| compound | space group | method | strongest infrared line [cm-1] | strongest infrared line's intensity [km/mol] | total infrared intensity [km/mol] | highest polar longitudinal frequency [cm-1] |
|---|---|---|---|---|---|---|
| Tl6SI4 | #128 | r2SCAN+rVV10 and r2SCAN | 160 | 544 | 1935 | 203 |
| La4Cu4O4Se3S | #99 | r2SCAN | 304 | 5388 | 10791 | 545 |